Task: estimate the r2SCAN result for tetragonal WPd4 (I4/m) (on the lattice of WNi4).
Answer: ab-plane electron-phonon resistivity at 300 K 9.955 micro-ohm cm, phonon-limited resistivity along the c axis at 300 K 8.978 micro-ohm cm, electron-phonon coupling strength λ 0.239 and electron mean free path at 300 K 11.72 nm

Task: estimate the r2SCAN result for monoclinic Cd2Zn3O5 (Cm) (-2.4% uniaxial strain along [100]).
Answer: theoretical bandgap 0.5 eV
Experimentally, Cd0.4Zn0.6O (alloy, wurtzite, P63mc) has an optical gap of 2.95 eV (direct, electrodeposited polycrystalline film, optical transmission).

Task: estimate the r2SCAN result for V2CSn MAX phase (P63/mmc).
Answer: average volume per atom 13 Å³/atom

Q: What does r2SCAN give for monoclinic Sc5GaN6 (P2/m)?
A: The directionally averaged hole effective mass (harmonic mean) is 0.407 m_0, the GH is 145.7 GPa, the isotropic Young's modulus in the Voigt–Reuss–Hill (VRH) scheme is 355.8 GPa, the Poisson's ratio (Hill) is 0.221 and the polycrystalline longitudinal elastic wave velocity vl is 9.314 km s⁻¹.